First-principles data

crystal, case, theory, remark, result
a C vacancy with added 4 H near the interface of nitrided SiO2 on the polar faces of 4H-SiC, "3.8 Å into the 4H-SiC from interface 1, the Si face, (0001), of 4H-SiC against nitrided SiO2", HISS, one site in one model; the same calculation in HSE06 missed its lab check, Fermi level above the 4H-SiC VBM at which charge states +2 and 0 have equal formation energy 0.97 eV
"oxygen vacancy with H added, close to the interface between Al2O3 and 4H-SiC(0001)", "0.8 Å into the amorphous Al2O3 from interface 1, the Si face, (0001), of 4H-SiC against Al2O3", HISS, one site in one model; one charge is only metastable; the passivant doesn't stay bonded at the defect; the same calculation in HSE06 missed its lab check, Fermi level above the 4H-SiC VBM at which charge states +2 and +1 have equal formation energy -0.02 eV